Crystal & Symmetry & System & Method & Remark & Mean electron effective mass [m_e] \\
\hline
ferroelectric LiNbO$_{3}$ & - & - & GLLB-SC & doubtful & 1.28 \\
Sn$_{2}$SeS & Pmc2$_{1}$ & - & rev-vdW-DF2 & - & 0.19 \\
Rb$_{2}$Li$_{2}$SeS & Pmm2 & superlattice with 3/3 periodicity & PBEsol & - & 0.28 \\
Cd$_{2}$MgZnO$_{4}$ & P$\bar{4}$m2 & superlattice with 1/1 periodicity & BLYP & - & 0.15 \\